DFT results

Crystal & Space group & Case & Theory & Remark & Result \\
\hline
InSnSbTe$_4$ & R3m & two-dimensional crystal, layer number N = 1 & DFT-HSE06 & doubtful & ionization energy 5.4 eV \\
Ti2Ta2CoRu3Al8 & Fmm2 & - & DFT-PBEsol & - & electronic density of states near the Fermi level (within about 0.4 eV) 0.658 states/eV per atom; energy relative to the composition-weighted average of TiTaCo$_2$Al$_4$ and TiTaRu$_2$Al$_4$ in their P4mm forms 8.663 meV atom⁻¹ \\
Al$_8$Ir$_2$Ti & Immm & Ag replacing Ir (Ag$_{\mathrm{Ir}}$), substituted fraction x = 1/6 & DFT-HSE06 & - & ΔE$_{sub}$ 2.8 eV \\
ZrFeP & Pnma & - & MACE-MPA-0 (machine-learned potential) & - & mean atomic volume 14 Å³/atom \\
TaVCSe$_2$ & - & two-dimensional crystal & DFT-r2SCAN & - & electronic density of states near the Fermi level (within about 0.4 eV) 0.274 states/eV per atom \\
RuLaBa$_2$S$_5$O & I4mm & - & DFT-HSE06 & not the ground state; doubtful: it includes the strain energy of another functional's geometry & energy relative to the composition-weighted average of Ba$_2$LaRuO$_6$ and Ba$_2$LaRuS$_6$ in their Fm$\bar{3}$m forms -1.479 meV atom⁻¹ \\
SnBa$_2$Te$_3$ & C2/c & (001) surface, 18.1 Å thick & DFT-PBEsol & - & calculated minimum direct energy gap 1.486 eV \\
PbNiK$_2$N$_6$O$_{12}$ & Fm$\bar{3}$ & Se replacing N (Se$_{\mathrm{N}}$), substituted fraction x = 1/12 & PBEsol+DMFT & - & highest long-lived on-site d-electron moment in the paramagnetic (PM) phase 1.713 Bohr magnetons; max. instantaneous d moment 1.811 Bohr magnetons \\
GaNi$_{14}$W & P4/mmm & neutral Ni vacancy defect (v$_{\mathrm{Ni}}$) (site 2 of 5), supercell size: 32 atoms & DFT-PBEsol & - & electronic density of states near the Fermi level (within about 0.4 eV) 1.269 states/eV per atom; DOS spin polarization near E$_F$ -36.86 %; total magnetization of the cell 9.074 Bohr magnetons; largest single-site spin moment (m$_{max}$) 0.714 Bohr magnetons \\
SnNiZr$_4$ & P4/mcc & Pb replacing Sn (Pb$_{\mathrm{Sn}}$), substituted fraction x = 1/4 & mBEEF & doubtful: it includes the strain energy of another functional's geometry & ΔE$_{sub}$ 0.7 eV \\
Ga$_4$HgAs$_4$S & R3m & - & DFT-PBEsol & doubtful: the gap is so narrow that the bands may be inverted & m$_e$* 0.02 mₑ \\
Rb2In2As2O & C2/m & - & DFT-PBEsol & - & mean atomic volume 27 Å³/atom \\
Zn$_2$NBr & Pna2$_1$ & - & DFT-PBEsol & - & mean atomic volume 17 Å³/atom \\
scandium sesquitelluride & R$\bar{3}$ & (11$\bar{2}$0) surface, 7.0 Å thick & DFT-PBEsol & - & calculated minimum direct energy gap 0.970 eV \\
BiBa$_2$As$_5$ & Cm & - & DFT-r2SCAN & - & heat of formation -0.8 eV per atom \\
ZnCdO$_2$ & I$\bar{4}$2d & - & DFT-r2SCAN & - & calculated maximum bandgap in the neighbourhood of the Fermi energy 0.352 eV; calculated HOMO-LUMO gap 0.352 eV \\
Ca2RhNi3Sb4 & P-4m2 & neutral Sb vacancy (site 3 of 3), 30-atom cell & MS-PBEl & - & electronic density of states near the Fermi level (within about 0.4 eV) 0.578 states/eV per atom \\
AgCuS6 & C2/m & sheet, 2 layers & r2SCAN+D4 & doubtful: the cells may differ in a second way, such as a distortion that only some of them made, so their differences needn't come from the stated change & cleavage energy 0.2 J/m2 \\
Ti$_3$GeN & Cmcm & neutral Ti vacancy defect (v$_{\mathrm{Ti}}$) (15-fold site), 30-atom supercell, referenced to the pure elements & MACE-MPA-0 (machine-learned potential) & - & ΔE$_f$ 2.9 eV \\
B$_4$N$_3$P & Amm2 & Se replacing P (Se$_{\mathrm{P}}$), substituted fraction x = 1/8 & DFT (LDA) & doubtful: it includes the strain energy of another functional's geometry & ΔE$_{sub}$ 3.4 eV \\
AlAg$_2$BaSe$_4$ & I222 & (001) surface, 12.0 Å thick & DFT-r2SCAN & - & electronic density of states near the Fermi level (within about 0.2 eV) 0.330 states/eV per atom \\
MgNa$_3$HP$_2$O$_8$ & P$\bar{1}$ & Ge replacing P (Ge$_{\mathrm{P}}$), substituted fraction x = 1/6 & r2SCAN+rVV10 & - & ΔE$_{sub}$ 5.7 eV \\
Sn$_4$SSe$_7$ & - & Bi replacing Se (Bi$_{\mathrm{Se}}$) (site 7 of 7) in a sheet, substituted fraction x = 1/21 & DFT-HSE06 & - & calculated maximum bandgap in the neighbourhood of the Fermi energy 0.482 eV; calculated HOMO-LUMO gap 0.000 eV \\
CoW$_2$ & I4/mcm & (101) surface, 11.1 Å thick & DFT-r2SCAN & - & average distance from each atom to its closest neighbor 2.453 angstrom; height difference between the highest and lowest nuclei in the film 9.523 angstrom; closest atom–atom distance 2.353 angstrom \\
BaCoO3 & R-3m & neutral O interstitial, 30-atom cell & DFT-PBEsol & - & electronic density of states near the Fermi level (within about 0.4 eV) 0.554 states/eV per atom; DOS spin polarization near E$_F$ -61.76 %; total magnetization of the cell 6 Bohr magnetons; largest single-site spin moment (m$_{max}$) 0.783 Bohr magnetons \\
Fe$_4$Ti$_3$Zr & P4/mmm & neutral Zr-on-Fe antisite defect (Zr$_{\mathrm{Fe}}$), supercell size: 32 atoms & DFT-HSE06 & doubtful & electronic density of states near the Fermi level (within about 0.4 eV) 0.325 states/eV per atom \\
NbRbOI$_4$ & P$\bar{1}$ & - & HSE06+D3(BJ) & - & calculated energy gap 1.1 eV \\
Mo$_4$Nb$_5$ & P$\bar{3}$m1 & (10$\bar{1}$0) surface, 7.8 Å thick & PET-MAD-S 1.6 (machine-learned potential) & - & surface energy per unit area 2.9 J/m2 \\
Mg3In & P63/mmc & Pb substituting for In, 1 in 12 & r2SCAN+rVV10 & - & electronic density of states near the Fermi level (within about 0.4 eV) 0.406 states/eV per atom \\
NiPt$_2$Co$_3$Fe$_2$ & C2 & B replacing Ni (B$_{\mathrm{Ni}}$), substituted fraction x = 1/4 & EV93 & - & electronic density of states near the Fermi level (within about 0.4 eV) 0.825 states/eV per atom; DOS spin polarization near E$_F$ -55.73 %; total magnetization of the cell 47.3 Bohr magnetons; largest single-site spin moment (m$_{max}$) 2.873 Bohr magnetons \\
Pt$_4$YCa$_3$ & I4/mmm & neutral Y vacancy defect (v$_{\mathrm{Y}}$), supercell size: 32 atoms & HSEsol & - & electronic density of states near the Fermi level (within about 0.4 eV) 0.210 states/eV per atom \\
double perovskite NiMnSc$_2$O$_6$ & - & neutral Ni vacancy defect (v$_{\mathrm{Ni}}$), supercell size: 40 atoms & r2SCAN0 & not the ground state; doubtful & calculated maximum bandgap in the neighbourhood of the Fermi energy 1.688 eV \\